Calculated properties

When RbSnSb (space group R3m) is calculated with HSE12, the average volume per atom is 39 Å³ per atom.